At the RPA+ on r²SCAN's orbitals level, La diffusing interstitially in SiC (carborundum) (4H, 3+ charge state) (remark: this method missed its lab check) shows a barrier height for (0 0 1) in-plane migration of 2.63 eV. According to r²SCAN with HSE06 band edges, Ti on the Zr site in ferroelectric orthorhombic zirconium oxide has an ε(2+/0) − Ev of 0.89 eV, an Ec − ε(2+/0) of 4.61 eV, an ε(0/-) − Ev of 4.01 eV, an Ec − ε(0/-) of 1.48 eV, an ε(-/2-) − Ev of 4.84 eV and an Ec − ε(-/2-) of 0.65 eV. According to r²SCAN with HSE06 band edges, a Ru interstitial in AlN (aluminium nitride) (in the growth that favours it most) has a defect formation energy of the +4 charge state for EF at the valence band edge of 2.29 eV, a defect formation energy of the +3 charge state for EF at the valence band edge of 1.60 eV, a defect formation energy of the +2 charge state for EF at the valence band edge of 2.31 eV, a defect formation energy of the +1 charge state for EF at the valence band edge of 5.84 eV, a defect formation energy of the -1 charge state for EF at the valence band edge of 13.96 eV and a defect formation energy of the -2 charge state for EF at the valence band edge of 18.93 eV. At the r2SCAN level, the (112) surface of MgCdS2 (P-4m2) (ending in MgCdS2 over MgCdS2, from the bulk band edges) shows an electron affinity of 3.9 eV. According to HSE06, the (100) facet of beta-cristobalite silicon(IV) oxide (Fd-3m) (terminated by half a layer of O over Si, from the bulk band edges) has an electron affinity of 1.1 eV. Experimentally, SiO2 (phase not stated) has an electron affinity of 0.9 eV. According to r²SCAN with HSE06 band edges, K on the Ba site in fresnoite (Ba2TiSi2O8) (remark: further charges may be stable) has an ε(0/-) − Ev of 1.44 eV and an Ec − ε(0/-) of 4.41 eV. According to r²SCAN with HSE06 band edges, Ce on the La site in fergusonite lanthanum orthoniobate (C2/c) has an unpaired electron count at charge +1 of 0.00 and an unpaired electron count at charge 0 of 1. According to r2SCAN, the (110) facet of LaPd (Cmcm) (terminated by La over Pd) has an average surface stress (fxx + fyy)/2 (positive in tension) of 1.2 N/m.